Simulation summary

crystal; symmetry; theory; bulk modulus [GPa]
DyCr(BO3)2; R-3; r2SCAN+U; 180